{"compound": "BaNi3Zn2", "space_group": "P6/mmm, hexagonal", "system": "substitutional gallium impurity at the zinc site, 25% Ga", "method": "r2SCAN+rVV10", "average DOS within approximately ±0.4 eV of the Fermi level [states/eV per atom]": 0.477}
{"compound": "HfZrSnN", "space_group": "P-6m2", "system": "neutral Sn-on-Zr antisite, 32-atom cell", "method": "PBEsol", "average DOS within approximately ±0.4 eV of the Fermi level [states/eV per atom]": 0.443}
{"compound": "Ti2ZrMoC4", "space_group": "R3m, rhombohedral", "system": "neutral carbon vacancy (next to 3 Mo and 3 Zr), 32-atom cell", "method": "BLYP", "remark": "doubtful: the average over energy may be far from the value at the Fermi level itself, and can even change the other way", "average DOS within approximately ±0.4 eV of the Fermi level [states/eV per atom]": 0.299}
{"compound": "InGa2BAs4", "space_group": "R3m, rhombohedral", "system": "substitutional mercury impurity at the indium site, 1 in 4", "method": "MS0", "average DOS within approximately ±0.4 eV of the Fermi level [states/eV per atom]": 0.082}
{"compound": "CuAu-type NbIr", "method": "HISS", "average DOS within approximately ±0.4 eV of the Fermi level [states/eV per atom]": 0.638}
{"compound": "padmaite (PdBiSe)", "system": "neutral hydrogen interstitial defect, 24-atom cell", "method": "v2-sregTM", "average DOS within approximately ±0.4 eV of the Fermi level [states/eV per atom]": 0.390}
{"compound": "Co2ZrSi2", "space_group": "I4/mmm, tetragonal", "system": "substitutional beryllium impurity at the cobalt site, 1 in 10", "method": "r2SCAN+rVV10", "average DOS within approximately ±0.4 eV of the Fermi level [states/eV per atom]": 0.494}
{"compound": "PdNi2Si3", "space_group": "P4mm, tetragonal", "method": "LDA", "average DOS within approximately ±0.4 eV of the Fermi level [states/eV per atom]": 0.305}